Computed values

Compound	Space group	Case	Theory	Remark	Result
Zn2CuAg	Imma	-	hybrid DFT (HSE06)	-	formation enthalpy 0.0 eV/atom
Pd5Au4Ag2	P-1	-	HSEsol	doubtful	DOS within ~0.4 eV of E_F 0.289 states/eV per atom
SrMg2Ag4(100) slab	I4/mmm	7.2 Å thick film	DFT (r2SCAN)	-	work function Φ 3.9 eV
Ag9Al2Sn	P4/mmm	neutral missing Ag atom (v_Ag) (site 3 of 4), 24-atom supercell	PBEsol+D3(BJ)	-	DOS within ~0.4 eV of E_F 0.326 states/eV per atom
Cs2Na4CuAgO4	Cmmm	-	MACE-MPA-0+D3(BJ) (machine-learned potential)	-	formation enthalpy -1.2 eV/atom
Ti3TaMo8	Immm	-	DFT (PBEsol)	-	formation enthalpy -0.2 eV/atom
SrAg2Zn(11-20) slab	R3m	6.8 Å thick film	DFT (PBEsol)	doubtful: the cells may differ in a second way, such as a distortion that only some of them made, so their differences needn't come from the stated change	work function Φ 3.1 eV
Ta2GaC MAX phase	-	substitutional Zn on the Ga site (Zn_Ga), site fraction 1/8	hybrid DFT (HSE06)	-	substitutional energy 0.4 eV